With r²SCAN, we obtain for an isolated 1.1 nm thick (100) slab of copper dialuminide (CuAl2) [I4/mcm, no. 140] (11 atomic layers, both faces Al-terminated and cut 1.09 Å above the next Al layer, with 3.5 N atoms/nm² adsorbed in an ordered layer on the top face) (remark: not checked against measurements; partly reconstructed from the ideal cut) a surface binding energy per adsorbed N atom with respect to ½ N2 (negative if favourable, not ZPE-corrected) of -1.23 eV.
With PBEsol on rescaled r²SCAN geometries, we obtain for a free-standing 0.68 nm thick (112) film of NbAs [I41md] (6 atomic layers, unlike faces with the top one Nb-terminated, with 3.2 N atoms/nm² adsorbed in an ordered layer on the top face) (remark: not checked against measurements) a surface binding energy per adsorbed N atom with respect to ½ N2 (negative if favourable, not ZPE-corrected) of -1.40 eV.